Simulation summary

Calculations on Hg4 Mg3 Se7 (R3m) (R3m order with 43% unlike pairs) with DFT-PBEsol yield an energy measured from that of the R3m ordering with an unlike-pair fraction of 14% of 3.256 meV/atom. Calculations on Al1 B2 Ga2 P5 (R3m) (R3m order with 43% unlike pairs) with GAM (remark: doubtful: it includes the strain energy of another functional's geometry) yield an energy measured from that of the R3m ordering with an unlike-pair fraction of 14% of 13.38 meV/atom. Calculations on Cd5SSeTe3 (R3m) (R3m order with 7% unlike pairs) with Stillinger-Weber (force field) yield an energy measured from that of the R3m ordering with an unlike-pair fraction of 14% of 0.090 meV/atom. With DFT-r2SCAN, we obtain for Al3 Ga1 In1 Sb5 (R3m) (R3m order with 29% unlike pairs) an energy measured from that of the R3m ordering with an unlike-pair fraction of 14% of -0.730 meV/atom.